Within optB88-vdW on rev-vdW-DF2 geometries, an ordered monolayer of the phosphonic acid C12H27O3P (R-PO(OH)2 → RPO3H* + ½ H2, R = dodecyl) on Al(111) (clean surface) (3.63 molecules per nm², 1 per cell) (remark: not checked against measurements; a thicker slab binds a little more weakly) is found to have a reaction energy per molecule (from the uncoated surface and the gas, negative if favourable) of -4.02 eV. An ordered monolayer of C6H6O (R-OH → RO* + H*, R = phenyl, H* on a surface anion) on uncoated MgO(100) substrate (4.55 molecules per nm², 2 per cell) was studied in r²SCAN+rVV10 on rev-vdW-DF2 geometries (remark: not checked against measurements; protons moved, so the layer isn't quite the equation's product), where its reaction energy per molecule (from the uncoated surface and the gas, negative if favourable) equals -1.16 eV. Within optB88-vdW on rev-vdW-DF2 geometries, an ordered monolayer of the carboxylic acid C12H22O2 (R-COOH → RCOO* + H*, R = undec-10-enyl, H* on a surface anion) on bare rutile TiO2(110) (5.23 molecules per nm², 2 per cell) (remark: not checked against measurements; sensitive to the slab's thickness; not every molecule is bonded to the surface; protons moved, so the layer isn't quite the equation's product) is found to have a reaction energy per molecule (from the uncoated surface and the gas, negative if favourable) of -2.60 eV. Within rev-vdW-DF2, an ordered monolayer of the amine C12H27N (R-NH2 → RNH2*, R = dodecyl) on bare tetragonal SrTiO3(001), TiO2-ended (4.95 molecules per nm², 3 per cell) (remark: not checked against measurements) is found to have a reaction energy per molecule (from the uncoated surface and the gas, negative if favourable) of -1.97 eV and a reaction energy per area (from the uncoated surface and the gas, negative if favourable) of -9.7 eV/nm². Within optB88-vdW on rev-vdW-DF2 geometries, an ordered monolayer of the thiol C12H10S (R-SH → RS* + ½ H2, R = biphenyl-4-yl) on uncoated RuAl(110) substrate (3.99 molecules per nm², 2 per cell) (remark: not checked against measurements; r2SCAN+rVV10's magnetism here may be an artefact) is found to have a reaction energy per molecule (from the uncoated surface and the gas, negative if favourable) of -2.90 eV. An ordered monolayer of the phosphonic acid C10H6F17O3P (R-PO(OH)2 → RPO3H* + H*, R = 1H,1H,2H,2H-perfluorodecyl, H* on a surface anion) on bare AlN(10-10) (3.24 molecules per nm², 1 per cell) was studied in rev-vdW-DF2 (remark: not checked against measurements; protons moved, so the layer isn't quite the equation's product), where its reaction energy per molecule (from the uncoated surface and the gas, negative if favourable) equals -7.26 eV and its reaction energy per area (from the uncoated surface and the gas, negative if favourable) equals -23.5 eV/nm². An ordered monolayer of the alkene C12H7F17 (Ge-H* + R-CH=CH2 → Ge-CH2CH2R*, R = 1H,1H,2H,2H-perfluorodecyl) on H–Ge(111) (one H on each surface Ge) (3.61 molecules per nm², 2 per cell) was studied in BEEF-vdW on rev-vdW-DF2 geometries (remark: not checked against measurements), where its reaction energy per molecule (from the uncoated surface and the gas, negative if favourable) equals -1.88 eV. Within r²SCAN+rVV10 on rev-vdW-DF2 geometries, an ordered monolayer of the silanetriol C11H27NO3Si (O-H* + R-Si(OH)3 → O-Si(OH)2R* + H2O, R = 11-aminoundecyl) on surface-hydroxylated alpha-Al2O3(0001) with bridged OH groups at an areal density of 15.3 nm⁻² (5.11 molecules per nm², 1 per cell) (remark: not checked against measurements; the silanes aren't cross-linked) is found to have a reaction energy per molecule (from the uncoated surface and the gas, negative if favourable) of -0.92 eV. An ordered monolayer of the silanetriol C6H8O3Si (O-H* + R-Si(OH)3 → O-Si(OH)2R* + H2O, R = phenyl) on 4H-SiC(0001) slab whose top Si atoms each carry one OH (4.88 molecules per nm², 2 per cell) was studied in rev-vdW-DF2 (remark: not checked against measurements; on the hexagonally stacked one of this polytype's two terraces; the silanes aren't cross-linked), where its reaction energy per molecule (from the uncoated surface and the gas, negative if favourable) equals 0.29 eV and its reaction energy per area (from the uncoated surface and the gas, negative if favourable) equals 1.4 eV/nm². An ordered monolayer of the alcohol C18H38O (R-OH → RO* + H*, R = octadecyl, H* on a surface anion) on bare rutile GeO2(110) (2.8 molecules per nm², 1 per cell) was studied in BEEF-vdW on rev-vdW-DF2 geometries (remark: not checked against measurements; sensitive to the slab's thickness), where its reaction energy per molecule (from the uncoated surface and the gas, negative if favourable) equals -2.32 eV. Within optB88-vdW on rev-vdW-DF2 geometries, an ordered monolayer of the amine C12H27N (R-NH2 → RNH2*, R = dodecyl) on clean θ-TaN(0001) (Ta-terminated) (4.48 molecules per nm², 1 per cell) (remark: not checked against measurements; the uncoated surface has a lower, rebuilt form) is found to have a reaction energy per molecule (from the uncoated surface and the gas, negative if favourable) of -2.45 eV. Within r²SCAN+rVV10 on rev-vdW-DF2 geometries, an ordered monolayer of the phosphonic acid C18H39O3P (R-PO(OH)2 → RPO3H* + ½ H2, R = octadecyl) on bare Cu(110) (3.19 molecules per nm², 2 per cell) (remark: not checked against measurements; a thicker slab binds a little more weakly) is found to have a reaction energy per molecule (from the uncoated surface and the gas, negative if favourable) of -3.50 eV. Within optB88-vdW on rev-vdW-DF2 geometries, an ordered monolayer of the thiol C4H10S (R-SH → RS* + H*, R = butyl, H* on a surface anion) on uncoated GaN(10-10) substrate (3.04 molecules per nm², 1 per cell) (remark: not checked against measurements) is found to have a reaction energy per molecule (from the uncoated surface and the gas, negative if favourable) of -3.19 eV. An ordered monolayer of the thiol C12H23F3S (R-SH → RS* + ½ H2, R = 12,12,12-trifluorododecyl) on Ta(110) (clean surface) (4.35 molecules per nm², 1 per cell) was studied in r²SCAN+rVV10 on rev-vdW-DF2 geometries (remark: not checked against measurements), where its reaction energy per molecule (from the uncoated surface and the gas, negative if favourable) equals -4.09 eV and its work function of the uncoated surface equals 5.01 eV. An ordered monolayer of the thiol C11H24OS (R-SH → RS* + ½ H2, R = 11-hydroxyundecyl) on Rh(111) (clean surface) (5.36 molecules per nm², 1 per cell) was studied in BEEF-vdW on rev-vdW-DF2 geometries (remark: not checked against measurements), where its reaction energy per molecule (from the uncoated surface and the gas, negative if favourable) equals -2.29 eV and its work function of the uncoated surface equals 5.36 eV. An ordered monolayer of the phosphonic acid C8H19O3P (R-PO(OH)2 → RPO3H* + H*, R = octyl, H* on a surface anion) on bare β-Ga2O3(010) (2.91 molecules per nm², 2 per cell) was studied in r²SCAN+rVV10 on rev-vdW-DF2 geometries (remark: not checked against measurements; the uncoated surface has a lower, rebuilt form; protons moved, so the layer isn't quite the equation's product; includes a rearrangement of the surface), where its reaction energy per molecule (from the uncoated surface and the gas, negative if favourable) equals -4.80 eV. An ordered monolayer of the thiol C11H22S (R-SH → RS* + H*, R = undec-10-enyl, H* on a surface anion) on clean monoclinic HfO2(001) (3.79 molecules per nm², 1 per cell) was studied in optB88-vdW on rev-vdW-DF2 geometries (remark: not checked against measurements; the surface may rebuild to a lower form), where its reaction energy per molecule (from the uncoated surface and the gas, negative if favourable) equals -2.64 eV. An ordered monolayer of the thiol C11H22S (R-SH → RS* + H*, R = undec-10-enyl, H* on a surface anion) on bare rutile SnO2(110) (4.66 molecules per nm², 2 per cell) was studied in r²SCAN+rVV10 on rev-vdW-DF2 geometries (remark: not checked against measurements; sensitive to the slab's thickness), where its reaction energy per molecule (from the uncoated surface and the gas, negative if favourable) equals -2.20 eV. An ordered monolayer of the amine C12H27N (R-NH2 → RNH2*, R = dodecyl) on bare Ag(111) (5.56 molecules per nm², 2 per cell) was studied in BEEF-vdW on rev-vdW-DF2 geometries (remark: not checked against measurements; not every molecule is bonded to the surface), where its reaction energy per molecule (from the uncoated surface and the gas, negative if favourable) equals -1.04 eV. An ordered monolayer of the amine C6H7N (R-NH2 → RNH2*, R = phenyl) on bare Pd(111) (4.36 molecules per nm², 2 per cell) was studied in BEEF-vdW on rev-vdW-DF2 geometries (remark: not checked against measurements; r2SCAN+rVV10's magnetism here may be an artefact; not every molecule is bonded to the surface), where its reaction energy per molecule (from the uncoated surface and the gas, negative if favourable) equals -0.65 eV. An ordered monolayer of the alcohol C10H5F17O (R-OH → RO* + ½ H2, R = 1H,1H,2H,2H-perfluorodecyl) on uncoated TiN(100) substrate (3.2 molecules per nm², 2 per cell) was studied in r²SCAN+rVV10 on rev-vdW-DF2 geometries (remark: not checked against measurements), where its reaction energy per molecule (from the uncoated surface and the gas, negative if favourable) equals -2.32 eV and its work function of the uncoated surface equals 2.79 eV. Within r²SCAN+rVV10 on rev-vdW-DF2 geometries, an ordered monolayer of the aminosilane C11H19NSi (O-H* + R-SiMe2(NMe2) → O-SiMe2R* + HNMe2, R = benzyl) on α-quartz SiO2(0001) with 9.7 geminal silanols per nm² (2.44 molecules per nm², 2 per cell) (remark: not checked against measurements) is found to have a reaction energy per molecule (from the uncoated surface and the gas, negative if favourable) of -0.97 eV. An ordered monolayer of the phosphonic acid C10H6F17O3P (R-PO(OH)2 → RPO3H* + ½ H2, R = 1H,1H,2H,2H-perfluorodecyl) on Ni(111) (clean surface) (3.21 molecules per nm², 1 per cell) was studied in BEEF-vdW on rev-vdW-DF2 geometries (remark: not checked against measurements), where its reaction energy per molecule (from the uncoated surface and the gas, negative if favourable) equals -1.87 eV and its work function of the uncoated surface equals 5.28 eV. Within rev-vdW-DF2, an ordered monolayer of the alkyne C8H6 (Si-H* + R-C≡CH → Si-CH=CHR*, R = phenyl) on H–Si(110) (one H on each surface Si) (3.19 molecules per nm², 2 per cell) (remark: not checked against measurements) is found to have a reaction energy per molecule (from the uncoated surface and the gas, negative if favourable) of -2.38 eV and a reaction energy per area (from the uncoated surface and the gas, negative if favourable) of -7.6 eV/nm².